DFT results

According to HSE06-D3(BJ)//r2SCAN+rVV10 with a ωB97M-V cluster correction, the etch step (*O)3Si(OH) + HCOOH(g) → (*O)2Si(OCHO)(OH) + *OH (HCOOH breaking the Si-O back bond) on amorphous SiO2 with 4.1 OH per nm² (at the Si that starts bonded to O at 1.59, O at 1.62, O at 1.64 and O at 1.65 Å, whose 1.62 Å bond breaks, 1.45 nm² cell) (remark: r2SCAN+rVV10 missed its lab check on barriers; one patch of a glass that a learned potential made; one site of one small amorphous model; the saddle may be that of another motion; the surface is metastable, as it has a lower form) has an intrinsic activation barrier (referenced to the adsorbed reactants) of 1.44 eV, an E(TS) − E(separated reactants) of 0.54 eV and a reverse activation barrier of 0.11 eV.
At the rev-vdW-DF2//r2SCAN+rVV10 level, the reaction hexyne → C6H10* (in which the surface's Si-Si bond parts; hexyne = 3-hexyne) on Si(100)-(2×1), with one H on each dimer atom (1.18 nm² cell) (remark: r2SCAN+rVV10 missed its lab check on barriers) shows a ΔE‡ (from the adsorbed state) of 1.68 eV and an apparent barrier (transition state vs. separated reactants) of 1.30 eV.
According to r2SCAN+rVV10, the reaction Si3H8(g) → SiH(SiH3)2* + H* (dissociative adsorption; SiH(SiH3)2 goes to the Ge atom and H to the Si atom) at neighbouring atoms of two dimers in one row (bare Si and bare Ge) on clean Si(001)-2×1 (2.36 nm² cell) (remark: this method missed its lab check on barriers; a state with two lone dangling bonds may have a lower, spin-polarized form) has a transition-state energy relative to the adsorbed state of 0.48 eV, an apparent activation energy (TS relative to the separated reactants) of -0.28 eV, a barrier for the reverse reaction of 1.87 eV and an overall energy barrier (largest rise from any state to a later one) of 0.48 eV.